Computed values

ScInS2, (11-20) film, about 7 Å thick (on the ordered crystal's own axes), with O for the outermost S by HSEsol -> E_vac − E_CBM 2.97 eV
TaNbW2 in Fm-3m, (110) surface, 4.5 Å film by HISS (remark: doubtful: it includes the strain energy of another functional's geometry) -> specific surface energy 3.39 J/m²